Computed values

formula & space group & functional & lowest ω$_{opt}$(Γ) (< 0 if imaginary) [cm^-1] \\
\hline
cubic TaVMoRh & F$\bar{4}$3m, No. 216 & PET-OMat-S (machine-learned potential) & 155.7 \\